{"compound": "La2HfN2Te2", "space_group": "I4/mmm", "method": "r²SCAN", "Bader volume averaged over La sites [Å³]": 20.7, "Bader volume averaged over Hf sites [Å³]": 11.5, "Bader volume averaged over N sites [Å³]": 14.4, "Bader volume averaged over Te sites [Å³]": 39.3}
{"compound": "LaPt4In", "space_group": "Cmmm, No. 65", "method": "r²SCAN", "ε″ (interband, 0.5 eV)": 82, "ε″ (interband, 0.75 eV)": 40, "ε″ (interband, 1 eV)": 41, "ε″ (interband, 1.25 eV)": 26, "ε″ (interband, 1.5 eV)": 23, "ε″ (interband, 2 eV)": 22}